Calculated properties

According to HSE06, Hg2MgSeTe2 (P3m1) has a calculated bandgap of 0.59 eV.

At the PBEsol0 level, InGa4P3Sb2 (Imm2) (+1.6% uniaxial strain along [001], other dimensions held) (remark: doubtful: the k-points may have missed a band edge, or a crossing of bands) shows a calculated bandgap of 1.23 eV.

According to HSE06, SnPb2STe2 (C2/m) has a calculated bandgap of 0.39 eV.

According to HSE06, Ta2Si (I4/mcm) (-1.6% uniaxial strain along [100]) has a calculated bandgap of 0.00 eV. In experiments on unstrained Ta2Si (I4/mcm), the band gap is 0 eV (metallic, no gap).

At the HSE06 level, K2Cu2STe (Amm2) (on the lattice of Rb2Cu2STe) shows a calculated bandgap of 2.44 eV.

According to LDA, KRuBi2O6 (R3) (-2.4% biaxial strain in the (0001) plane) has a calculated bandgap of 0.00 eV.

At the HSE06 level, Sr2ScAuO6 (Fm-3m) shows a calculated bandgap of 3.15 eV.

At the HSE06+D3 level, beta-GaS (at 1 GPa) shows a calculated bandgap of 2.37 eV. As measured, GaS (P63/mmc) at ambient pressure has a band gap of 2.5 eV.